Simulation summary

[PET-OMat-S (machine-learned potential)] Ti2W5 (Fmmm), -0.75% biaxial strain in the (001) plane: strain energy = 2.023 meV/atom, average in-plane normal stress (+ tensile, − compressive) = -2.739 GPa
[rVV10] tetradymite-type Bi2Te2Se, -0.75% [1-100] uniaxial strain: strain energy = 0.301 meV/atom, uniaxial stress (tension positive) = -0.375 GPa
[SevenNet-l3i5 (machine-learned potential)] Co6SiSb (P4/mmm, no. 123), -0.75% [001] uniaxial strain: strain energy = 0.209 meV/atom, uniaxial stress (tension positive) = -0.738 GPa
[EAM (force field)] AuTa4 (Fmmm, no. 69), +1.6% biaxial strain parallel to (001) (remark: doubtful: it relaxed to a cell whose proportions differ from the given one's by over 8%): strain energy = 7.206 meV/atom, average in-plane normal stress (+ tensile, − compressive) = 3.864 GPa
[PET-OMAD-S (machine-learned potential)] NbO (Pm-3m), -1.5% uniaxial strain along [111]: strain energy = 2.145 meV/atom, uniaxial stress (tension positive) = -3.645 GPa
[PET-MAD-S 1.6 (machine-learned potential)] Sr2SH2 (P-3m1, no. 164), shear strain of +2.25% between the [1-100] and [0001] directions: strain energy = 1.217 meV/atom, shear component of the stress tensor = 0.835 GPa
[PBEsol] In3Pt2 (P-3m1, no. 164), -4.5% [0001] uniaxial strain (remark: doubtful): strain energy = 21.26 meV/atom
[rVV10] C18H18Cl2N2O2 (P-1, no. 2), -2% biaxial strain parallel to (010): strain energy = 0.511 meV/atom, average in-plane normal stress (+ tensile, − compressive) = -0.437 GPa
[PBEsol] CrTi2N3 (I4/mmm, no. 139), -2.25% biaxial strain parallel to (001): strain energy = 21.60 meV/atom, average in-plane normal stress (+ tensile, − compressive) = -17.59 GPa
[r2SCAN] ordered In0.25Al0.75N (Pm, no. 6), +2% biaxial strain parallel to (001): strain energy = 10.32 meV/atom, average in-plane normal stress (+ tensile, − compressive) = 7.091 GPa
[PET-OMAD-S (machine-learned potential)] CaSc2O4 (calcium scandate) (Pnma, no. 62), +3% [010] uniaxial strain: strain energy = 9.021 meV/atom, uniaxial stress (tension positive) = 8.189 GPa
[r2SCAN+D3(BJ)] MoW2S2Se2Te2 (P3m1, no. 156), +3% biaxial strain parallel to (0001): strain energy = 25.40 meV/atom, average in-plane normal stress (+ tensile, − compressive) = 5.971 GPa
[PBEsol] ReRb2CsO4 (I-4, no. 82), -2.4% [110] uniaxial strain: strain energy = 1.287 meV/atom, uniaxial stress (tension positive) = -0.782 GPa
[PBEsol] NpS (Fm-3m), +1.6% biaxial strain in the (001) plane (remark: doubtful): strain energy = 8.901 meV/atom
[MACE-MPA-0 (machine-learned potential)] Co3MoSi4 (R3, no. 146), (10-10) in-plane biaxial strain of +3%, no out-of-plane cell relaxation: strain energy = 29.04 meV/atom, average in-plane normal stress (+ tensile, − compressive) = 12.03 GPa
[r2SCAN] InRuMg (Amm2, no. 38), -3.6% biaxial strain parallel to (001): strain energy = 34.57 meV/atom, average in-plane normal stress (+ tensile, − compressive) = -9.438 GPa
[r2SCAN] ZrAl3-type InPd3, -0.5% biaxial strain parallel to (001): strain energy = 0.298 meV/atom, average in-plane normal stress (+ tensile, − compressive) = -0.604 GPa
[SevenNet-l3i5 (machine-learned potential)] InAl2GaSb3As (Pm), +2% biaxial strain in the (001) plane: strain energy = 5.404 meV/atom, average in-plane normal stress (+ tensile, − compressive) = 1.423 GPa
[PBEsol] As2Se3 (arsenic triselenide), ultrathin sheet, biaxially strained in plane by +1.2%: strain energy = 1.263 meV/atom, avg. in-plane σ_2D (tension > 0) = 0.633 N/m
[r2SCAN] Sc5RhPd4 (P4/mmm), +2% biaxial strain in the (100) plane, other dimensions held (remark: doubtful): strain energy = 11.98 meV/atom
[PET-OMAD-S (machine-learned potential)] AuMgSb (F-43m, no. 216), -2% biaxial strain parallel to (001): strain energy = 3.970 meV/atom, average in-plane normal stress (+ tensile, − compressive) = -1.456 GPa
[PBEsol] Sc4NiPt3Cu4Sn4 (P-43m), +1% biaxial strain in the (001) plane (remark: doubtful): strain energy = 0.161 meV/atom
[MEAM (force field)] PtCu3 (Pmm2), -3% uniaxial strain along [010], other dimensions held (remark: doubtful: it relaxed to a cell whose proportions differ from the given one's by over 8%): strain energy = 9.174 meV/atom, uniaxial stress (tension positive) = -7.940 GPa
[PET-OMAD-S (machine-learned potential)] ordered Cs0.5Rb0.5Br0.5I0.5 (P4/mmm, no. 123), uniaxially strained by -3% along [100], zero transverse strain: strain energy = 2.547 meV/atom, uniaxial stress (tension positive) = -0.557 GPa